Relaxed structures from a DFT study of C on B's site at the perfect screw dislocation in BN (F-43m)

They can include metastable forms and reference structures, such as a clean host or a free molecule. Learned potentials proposed many of the starting structures, and made any amorphous part.

The defect in the perfect supercell (B287CN288, charge -1), relaxed in r2SCAN:
576
Lattice="13.2641 -12.5055 0 13.2641 12.5055 0 0 0 10.2107" pbc="T T T"
N 13.266 -10.939 0.002
B 14.737 -10.421 0
N 10.314 -8.855 0.002
N 14.732 -8.86 0
B 11.788 -8.336 0.001
N 7.369 -6.774 0
N 11.785 -6.773 0
N 16.196 -6.781 0.001
B 8.841 -6.252 0
B 13.259 -6.253 0
N 8.842 -4.689 -0.001
N 13.256 -4.69 0
N 17.646 -4.697 0.012
B 5.896 -4.168 -0.001
B 10.315 -4.167 -0.001
B 14.732 -4.172 -0.001
N 5.897 -2.605 -0.001
N 23.612 -2.579 0.03
B 2.95 -2.085 0
B 7.37 -2.082 -0.001
B 20.634 -2.115 0.001
N 2.95 -0.521 0
N 25.066 -0.511 0.006
B 0.006 0.003 0.003
B 4.422 0.001 -0.001
B 22.111 0.009 0.009
N 4.421 1.562 -0.001
N 17.689 1.559 -0.001
N 22.106 1.57 0.006
B 19.162 2.078 0
B 23.581 2.088 0.003
N 19.161 3.644 0
B 20.633 4.167 0.001
N 11.797 5.729 0.001
N 16.217 5.729 -0.001
B 13.27 6.252 -0.001
B 17.688 6.251 -0.001
N 13.279 7.815 0.004
N 17.69 7.814 -0.001
B 14.745 8.335 0.001
N 14.745 9.9 0.002
B 11.808 10.43 0.012
B 10.383 8.339 0.059
B 12.527 -10.42 1.278
N 12.524 -8.857 1.277
N 16.945 -8.859 1.275
B 9.578 -8.336 1.278
B 13.997 -8.338 1.276
N 9.577 -6.773 1.277
N 13.993 -6.775 1.277
N 18.418 -6.776 1.273
B 6.633 -6.253 1.276
B 11.05 -6.252 1.276
B 15.467 -6.255 1.275
N 6.634 -4.69 1.276
N 11.05 -4.689 1.276
N 15.46 -4.693 1.28
N 19.896 -4.694 1.266
B 8.106 -4.167 1.276
B 12.524 -4.169 1.276
B 16.938 -4.177 1.272
B 21.36 -4.165 1.257
N 3.689 -2.606 1.276
N 8.107 -2.604 1.275
N 12.526 -2.605 1.275
N 16.947 -2.61 1.275
N 21.376 -2.609 1.274
B 5.16 -2.083 1.276
B 9.58 -2.082 1.275
B 14.002 -2.086 1.274
B 18.427 -2.097 1.268
B 22.858 -2.079 1.289
N 0.743 -0.519 1.279
N 5.16 -0.521 1.276
N 9.581 -0.52 1.274
N 14.003 -0.523 1.274
N 18.426 -0.527 1.274
N 22.847 -0.515 1.285
B 2.213 0.001 1.277
B 6.633 0.003 1.275
B 11.055 0.002 1.274
B 15.478 -0.004 1.274
B 19.9 -0.012 1.275
B 24.322 0.002 1.282
N 2.211 1.563 1.277
N 6.633 1.564 1.274
N 11.055 1.564 1.273
N 15.478 1.56 1.274
N 19.899 1.558 1.276
N 24.318 1.566 1.279
B 3.685 2.086 1.275
B 8.107 2.09 1.273
B 12.53 2.084 1.273
B 16.952 2.08 1.275
B 21.37 2.085 1.28
N 12.532 3.644 1.273
N 16.953 3.644 1.275
N 21.369 3.648 1.278
N 8.107 3.651 1.272
B 5.158 4.171 1.272
B 9.58 4.176 1.27
B 14.005 4.166 1.274
B 18.424 4.165 1.276
N 9.582 5.743 1.266
N 14.009 5.728 1.275
N 18.426 5.729 1.276
B 6.634 6.256 1.266
B 11.064 6.252 1.279
B 15.48 6.25 1.275
N 11.086 7.817 1.308
N 15.485 7.814 1.276
B 12.551 8.336 1.288
B 16.953 8.335 1.276
N 12.544 9.903 1.285
B 14.01 10.421 1.281
B 17.685 -6.255 2.548
N 17.682 -4.694 2.55
B 19.162 -4.177 2.542
B 16.215 -2.089 2.55
N 8.844 1.565 2.55
N 13.268 1.56 2.55
B 10.318 2.088 2.549
N 10.319 3.65 2.547
B 7.37 4.172 2.549
B 11.795 4.167 2.55
N 7.37 5.73 2.548
N 11.799 5.726 2.549
B 8.845 6.255 2.547
N 8.847 7.815 2.538
N 13.264 -10.942 2.554
B 14.738 -10.421 2.553
N 10.314 -8.857 2.554
N 14.735 -8.859 2.552
B 11.787 -8.337 2.553
B 16.21 -8.337 2.551
N 7.369 -6.774 2.553
N 11.785 -6.774 2.553
N 16.207 -6.776 2.551
B 8.841 -6.252 2.553
B 13.259 -6.253 2.552
N 8.841 -4.689 2.552
N 13.257 -4.69 2.553
B 5.897 -4.169 2.552
B 10.314 -4.167 2.552
B 14.733 -4.171 2.552
N 5.898 -2.605 2.552
N 10.316 -2.604 2.551
N 14.736 -2.607 2.551
N 19.162 -2.611 2.55
N 23.587 -2.604 2.563
B 2.952 -2.085 2.554
B 7.37 -2.082 2.552
B 11.791 -2.083 2.551
B 20.636 -2.092 2.554
N 2.951 -0.521 2.553
N 7.371 -0.52 2.551
N 11.791 -0.521 2.551
N 16.214 -0.524 2.551
N 20.636 -0.526 2.554
N 25.058 -0.52 2.557
B 0.003 -0.001 2.555
B 4.423 0.001 2.552
B 8.844 0.003 2.551
B 13.267 -0.001 2.55
B 17.69 -0.007 2.551
B 22.11 -0.002 2.559
N 4.422 1.563 2.552
N 17.689 1.559 2.552
N 22.107 1.564 2.556
B 5.896 2.087 2.551
B 14.742 2.081 2.55
B 19.161 2.078 2.553
B 23.58 2.084 2.556
N 5.895 3.647 2.55
N 14.743 3.643 2.55
N 19.161 3.644 2.553
B 16.215 4.165 2.551
B 20.633 4.168 2.554
N 16.219 5.728 2.551
B 13.272 6.249 2.552
B 17.689 6.25 2.552
N 13.283 7.813 2.554
N 17.692 7.814 2.552
B 10.329 8.333 2.565
B 14.749 8.334 2.555
N 14.747 9.899 2.555
B 11.798 10.419 2.561
B 12.526 -10.422 3.83
N 12.524 -8.858 3.829
N 16.946 -8.859 3.827
B 9.578 -8.337 3.83
B 13.998 -8.337 3.829
N 9.577 -6.773 3.829
N 13.996 -6.775 3.828
N 18.419 -6.777 3.826
B 6.632 -6.253 3.829
B 11.05 -6.252 3.829
B 15.472 -6.254 3.827
N 6.634 -4.69 3.829
N 11.049 -4.689 3.828
N 15.469 -4.692 3.826
N 19.895 -4.694 3.824
B 8.105 -4.167 3.829
B 12.523 -4.169 3.828
B 16.948 -4.174 3.826
B 21.375 -4.176 3.829
N 3.69 -2.606 3.829
N 8.107 -2.604 3.828
N 12.526 -2.605 3.828
N 16.949 -2.609 3.827
N 21.374 -2.61 3.83
B 5.16 -2.084 3.829
B 9.58 -2.082 3.828
B 14.002 -2.086 3.828
B 18.426 -2.093 3.828
B 22.851 -2.092 3.841
N 0.74 -0.521 3.831
N 5.16 -0.521 3.828
N 9.581 -0.52 3.827
N 14.003 -0.522 3.827
N 18.425 -0.526 3.829
N 22.846 -0.522 3.835
B 2.212 -0.001 3.83
B 6.633 0.002 3.828
B 11.055 0.003 3.827
B 15.478 -0.004 3.828
B 19.899 -0.007 3.83
B 24.319 -0.002 3.834
N 2.21 1.563 3.829
N 6.633 1.563 3.827
N 11.055 1.564 3.826
N 15.478 1.56 3.828
N 19.898 1.559 3.83
N 24.317 1.564 3.831
B 3.684 2.085 3.828
B 8.107 2.088 3.827
B 12.53 2.084 3.826
B 16.952 2.079 3.829
B 21.37 2.082 3.831
N 8.107 3.647 3.825
N 12.533 3.64 3.823
N 16.952 3.643 3.828
N 21.369 3.647 3.83
B 5.158 4.169 3.827
B 9.581 4.173 3.826
B 14.005 4.165 3.826
B 18.424 4.165 3.829
N 9.582 5.732 3.823
N 14.011 5.725 3.824
N 18.425 5.729 3.829
B 15.48 6.249 3.827
B 6.633 6.251 3.826
B 11.061 6.252 3.828
N 11.06 7.812 3.818
N 15.489 7.813 3.826
B 12.535 8.33 3.832
B 16.954 8.335 3.828
N 12.534 9.899 3.833
B 14.004 10.418 3.832
N 13.263 -10.942 5.106
B 14.737 -10.422 5.105
N 10.314 -8.857 5.106
N 14.734 -8.859 5.104
B 11.787 -8.337 5.105
B 16.209 -8.338 5.104
N 7.369 -6.774 5.105
N 11.785 -6.774 5.104
N 16.205 -6.777 5.103
B 8.841 -6.252 5.105
B 13.259 -6.254 5.104
B 17.682 -6.256 5.104
N 8.841 -4.689 5.105
N 13.257 -4.69 5.103
N 17.676 -4.695 5.1
B 5.896 -4.169 5.105
B 10.314 -4.167 5.104
B 14.733 -4.171 5.103
B 19.154 -4.179 5.108
N 5.897 -2.605 5.105
N 10.316 -2.604 5.104
N 14.736 -2.607 5.103
N 19.16 -2.612 5.105
N 23.587 -2.607 5.115
B 2.949 -2.086 5.106
B 7.37 -2.083 5.105
B 11.79 -2.083 5.104
B 16.215 -2.089 5.105
B 20.635 -2.094 5.107
N 2.95 -0.522 5.105
N 7.37 -0.52 5.104
N 11.791 -0.52 5.104
N 16.214 -0.524 5.104
N 20.636 -0.527 5.108
N 25.057 -0.52 5.108
B 0 -0.002 5.108
B 4.422 0 5.105
B 8.844 0.003 5.104
B 13.266 0 5.104
B 17.69 -0.007 5.106
B 22.109 -0.003 5.11
N 4.421 1.562 5.104
N 8.844 1.564 5.103
N 13.267 1.562 5.104
N 17.689 1.559 5.106
N 22.107 1.563 5.107
B 5.895 2.086 5.104
B 10.318 2.089 5.103
B 14.741 2.082 5.104
B 19.162 2.078 5.107
B 23.58 2.084 5.107
N 5.893 3.645 5.103
N 10.318 3.648 5.101
N 14.742 3.644 5.104
N 19.161 3.644 5.106
B 7.368 4.171 5.103
B 11.795 4.171 5.099
B 16.214 4.166 5.105
B 20.633 4.167 5.106
N 7.365 5.727 5.1
N 11.801 5.715 5.092
N 16.217 5.728 5.104
B 8.843 6.254 5.106
B 13.267 6.251 5.099
B 17.687 6.25 5.105
N 8.843 7.809 5.106
N 13.29 7.812 5.092
N 17.69 7.814 5.105
B 10.346 8.316 5.136
B 14.743 8.332 5.101
N 14.744 9.899 5.105
B 11.792 10.415 5.114
N 11.109 7.787 6.311
B 12.526 -10.421 6.383
N 12.523 -8.858 6.381
N 16.943 -8.861 6.38
B 9.578 -8.337 6.382
B 13.997 -8.338 6.381
N 9.577 -6.773 6.381
N 13.992 -6.776 6.379
N 18.412 -6.78 6.379
B 6.632 -6.253 6.382
B 11.05 -6.252 6.381
B 15.467 -6.256 6.38
B 19.889 -6.255 6.382
N 6.633 -4.69 6.381
N 11.05 -4.689 6.38
N 15.459 -4.693 6.375
N 19.878 -4.699 6.376
B 8.105 -4.167 6.381
B 12.524 -4.169 6.38
B 16.937 -4.178 6.381
B 21.345 -4.181 6.375
N 3.687 -2.607 6.381
N 8.106 -2.604 6.381
N 12.526 -2.605 6.38
N 16.947 -2.61 6.38
N 21.372 -2.616 6.384
B 5.159 -2.084 6.381
B 9.58 -2.082 6.38
B 14.002 -2.086 6.38
B 18.427 -2.098 6.388
B 22.855 -2.088 6.389
N 0.739 -0.521 6.382
N 5.159 -0.522 6.381
N 9.581 -0.519 6.38
N 14.002 -0.522 6.38
N 18.426 -0.527 6.383
N 22.845 -0.517 6.385
B 2.21 -0.002 6.382
B 6.632 0.002 6.38
B 11.055 0.003 6.38
B 15.478 -0.003 6.381
B 19.901 -0.011 6.385
B 24.32 0 6.385
N 2.209 1.562 6.381
N 6.632 1.562 6.38
N 11.055 1.565 6.379
N 15.478 1.56 6.381
N 19.899 1.557 6.384
N 24.317 1.566 6.383
B 3.683 2.084 6.381
B 8.106 2.089 6.379
B 12.529 2.087 6.38
B 16.951 2.08 6.381
B 21.37 2.083 6.383
N 8.104 3.647 6.379
N 12.531 3.647 6.379
N 16.952 3.644 6.381
N 21.369 3.647 6.382
B 5.154 4.168 6.38
B 9.58 4.179 6.378
B 14.002 4.169 6.38
B 18.424 4.165 6.382
N 9.576 5.736 6.378
N 14.006 5.729 6.38
N 18.425 5.729 6.382
B 11.061 6.292 6.372
B 15.475 6.251 6.38
N 15.481 7.813 6.381
B 12.503 8.317 6.371
B 16.949 8.335 6.381
N 12.532 9.899 6.382
B 13.998 10.415 6.382
N 17.645 -4.698 7.643
N 8.792 7.776 7.623
N 13.265 -10.94 7.659
B 14.736 -10.422 7.658
N 10.314 -8.856 7.659
N 14.731 -8.861 7.657
B 11.788 -8.336 7.658
B 16.204 -8.34 7.657
N 7.369 -6.774 7.658
N 11.785 -6.773 7.657
N 16.195 -6.781 7.654
B 8.841 -6.252 7.658
B 13.258 -6.254 7.657
B 17.67 -6.258 7.659
N 8.842 -4.689 7.657
N 13.256 -4.691 7.656
B 5.896 -4.169 7.658
B 10.315 -4.167 7.657
B 14.732 -4.172 7.656
B 19.151 -4.203 7.696
N 5.897 -2.605 7.657
N 10.316 -2.604 7.657
N 14.736 -2.608 7.656
N 19.162 -2.616 7.663
N 23.589 -2.542 7.677
B 2.947 -2.086 7.657
B 7.369 -2.082 7.657
B 11.79 -2.083 7.657
B 16.215 -2.091 7.658
B 20.636 -2.113 7.655
N 2.949 -0.523 7.658
N 7.37 -0.52 7.657
N 11.791 -0.52 7.656
N 16.214 -0.524 7.657
N 20.642 -0.535 7.666
N 25.063 -0.512 7.661
B 0.003 0.001 7.659
B 4.421 0 7.657
B 8.843 0.004 7.656
B 13.266 0 7.656
B 17.69 -0.007 7.659
B 22.112 0.004 7.662
N 4.419 1.56 7.657
N 8.844 1.565 7.656
N 13.267 1.562 7.656
N 17.688 1.559 7.658
N 22.107 1.567 7.66
B 5.893 2.086 7.656
B 10.318 2.09 7.655
B 14.741 2.083 7.657
B 19.162 2.078 7.659
B 23.582 2.087 7.659
N 5.887 3.641 7.655
N 14.742 3.645 7.657
N 19.161 3.644 7.658
N 10.318 3.651 7.655
B 7.359 4.173 7.656
B 11.791 4.179 7.654
B 16.214 4.166 7.657
B 20.633 4.167 7.659
N 7.352 5.721 7.654
N 11.795 5.737 7.657
N 16.215 5.729 7.657
B 8.819 6.239 7.654
B 13.262 6.256 7.656
B 17.686 6.251 7.657
N 13.27 7.813 7.657
N 17.689 7.814 7.658
B 14.735 8.333 7.655
N 14.742 9.899 7.658
B 11.798 10.42 7.655
B 10.092 8.488 8.039
B 12.529 -10.416 8.935
N 12.524 -8.855 8.935
N 16.937 -8.868 8.933
B 9.578 -8.336 8.935
B 13.997 -8.337 8.934
N 9.577 -6.773 8.934
N 13.992 -6.776 8.934
N 18.39 -6.803 8.932
B 6.632 -6.253 8.934
B 11.05 -6.252 8.934
B 15.466 -6.256 8.933
B 19.864 -6.216 8.93
N 6.633 -4.69 8.934
N 11.05 -4.689 8.934
N 15.458 -4.694 8.933
N 19.75 -4.743 8.934
B 8.105 -4.167 8.934
B 12.524 -4.169 8.933
B 16.938 -4.181 8.932
C 21.997 -3.976 8.892
N 3.688 -2.606 8.934
N 8.106 -2.604 8.933
N 12.525 -2.605 8.933
N 16.947 -2.611 8.933
N 21.43 -2.601 8.933
B 5.159 -2.084 8.934
B 9.58 -2.082 8.933
B 14.002 -2.086 8.933
B 18.43 -2.098 8.933
N 0.741 -0.52 8.936
N 5.16 -0.521 8.934
N 9.581 -0.519 8.933
N 14.002 -0.523 8.933
N 18.425 -0.526 8.934
B 2.211 -0.001 8.934
B 6.632 0.003 8.933
B 11.055 0.003 8.932
B 15.478 -0.004 8.933
B 19.901 -0.012 8.935
B 24.331 0.017 8.939
N 2.208 1.56 8.934
N 6.632 1.564 8.933
N 11.055 1.565 8.932
N 15.478 1.56 8.933
N 19.899 1.558 8.935
N 24.323 1.574 8.937
B 3.68 2.082 8.933
B 8.105 2.09 8.932
B 12.529 2.087 8.932
B 16.952 2.08 8.934
B 21.37 2.084 8.937
N 8.104 3.649 8.931
N 12.53 3.648 8.932
N 16.952 3.644 8.934
N 21.369 3.648 8.935
B 5.144 4.166 8.932
B 9.578 4.173 8.929
B 14.003 4.169 8.932
B 18.424 4.165 8.934
N 9.577 5.736 8.927
N 14.007 5.729 8.934
N 18.425 5.729 8.934
B 11.062 6.26 8.931
B 15.477 6.251 8.933
N 15.481 7.814 8.934
B 12.537 8.334 8.931
B 16.95 8.335 8.933
N 12.536 9.902 8.938
B 14.004 10.419 8.935
B 22.883 -2.011 8.953
N 22.859 -0.479 8.951
N 11.087 7.81 8.992
B 16.205 -8.339 10.209
B 17.672 -6.257 10.205
B 19.152 -4.202 10.166
N 10.316 -2.604 10.209
N 14.736 -2.608 10.209
N 19.161 -2.616 10.204
B 11.791 -2.083 10.209
B 16.215 -2.091 10.208
N 7.37 -0.52 10.209
N 11.791 -0.52 10.209
N 16.214 -0.525 10.209
N 20.642 -0.535 10.206
B 8.844 0.004 10.209
B 13.267 -0.001 10.208
B 17.69 -0.007 10.209
N 8.844 1.565 10.208
N 13.267 1.562 10.208
B 5.895 2.088 10.209
B 10.318 2.088 10.207
B 14.741 2.082 10.209
N 5.892 3.647 10.208
N 14.742 3.644 10.209
N 10.318 3.65 10.206
B 7.366 4.18 10.204
B 11.794 4.17 10.208
B 16.215 4.166 10.209
N 7.366 5.739 10.204
B 8.836 6.258 10.188
N 8.898 7.837 10.197
